Q: What does HSE06 on r²SCAN geometries give for an O atom (bonded to 2 Ga and 1 Zn; 3.67 Å from the defect) at interstitial H (charge -1; as a hydroxyl; nearest metals Ga at 2.2 Å, Zn at 2.3 Å, Ga at 2.7 Å, Ga at 2.7 Å and In at 3.0 Å) in amorphous InGaZnO₄ (remark: such values missed their lab check; a learned potential made the glass; metals trap two of the electrons, and in HSE06 such forms are almost never as stable as charge +1)?
A: The quadrupole coupling C_Q of ¹⁷O is 4.42 MHz.